Computed values

crystal, symmetry, system, theory, remark, result
CoPd3, P4/mmm, "(110) surface, 3.8 Å film", EAM (force field), -, surface energy γ 1.75 J/m2
monoclinic SnPt₃SeS₇, Cm, "gold on the platinum site (site 3 of 3), 8.33% Au-doped", r²SCAN+D3(BJ), -, length of lattice vector a 22.47 Å; b 3.607 Å; c-axis length 6.209 Å; average nearest-neighbor distance at the 6-coordinate dopant site 2.520 Å; relative change in mean atomic volume 0.281 %
tetragonal MnNbLaGe₂, I4̄m2, "(100) slab, t_film = 8.1 Å", PBEsol+DMFT, -, long-time d-shell moment in the paramagnet (maximum over sites) 3.375 Bohr magnetons; maximum equal-time d-shell moment 3.554 Bohr magnetons
monoclinic NiS₆F₂, C2/m, "isolated sheet, 1L", TASK, not the ground state, magnetization M 0.22 μ_B/atom
ScZn2, P-62m, -, r2SCAN meta-GGA, -, density of states within about 0.4 eV of the Fermi energy 0.483 states/eV per atom
tetragonal Al₄Pd₂LaSi, P4/nmm, "neutral vacant silicon site, 32-site supercell", r2SCAN meta-GGA, -, average outward displacement of the defect's nearest neighbors 0.032 Å; largest host-atom relaxation distance 0.138 Å
orthorhombic Al₂CuAg₂, Imm2, "neutral copper-on-silver antisite defect (next to 6 Ag, 2 Al and 4 Cu), 35-atom supercell, referenced to the pure elements", BEEF-vdW, doubtful: it includes the strain energy of another functional's geometry, formation enthalpy -0.07 eV
tetragonal Pd₄Cr, I4/m, -, PBEsol+DMFT, not the ground state, long-time d-shell moment in the paramagnet (maximum over sites) 4.195 Bohr magnetons; maximum equal-time d-shell moment 4.307 Bohr magnetons
A15 PtTi₃, -, "iridium on the platinum site, site fraction 1/8", r2SCAN meta-GGA, -, length of lattice vector a 5.019 Å; average nearest-neighbor distance at the 12-coordinate dopant site 2.788 Å; relative change in mean atomic volume -0.186 %
MoNi2Si3, R3m, "(11-20) surface, 7.5 Å film", r2SCAN meta-GGA, -, density of states within about 0.2 eV of the Fermi energy 0.623 states/eV per atom
rhombohedral Li₂TeI₆, R3̄, -, PBEsol+D3(BJ), doubtful, harmonic average of the effective mass of holes over crystal directions 1.574 m₀
orthorhombic RhTaP, Pnma, "(010) slab, t_film = 7.5 Å", HSE06 hybrid DFT, -, density of states within about 0.2 eV of the Fermi energy 0.427 states/eV per atom
trigonal Pb₂Ni₉Ge, P3̄m1, -, HSE12, -, calculated electronic band gap 0.00 eV
orthorhombic SnZnMnO₄, Imma, "lead on the tin site, site fraction 1/4", GGA-PBEsol, doubtful: the cell may not be fully relaxed, spin polarization around the Fermi energy 2.65 %; total magnetic moment per cell 0.159 Bohr magnetons; max. atomic spin moment ms 3.697 Bohr magnetons
tetragonal distrontium stannate (Sr₂SnO₄), P4₂/ncm, "iridium on the tin site, site fraction 1/4", TASK, -, total magnetic moment per cell 1 Bohr magnetons; max. atomic spin moment ms 0.695 Bohr magnetons
tetragonal SnNi₂Zr₂, P4₂/mnm, "(100) slab, t_film = 10.5 Å", vdW-DF, doubtful: it includes the strain energy of another functional's geometry, surface energy γ 1.78 J/m2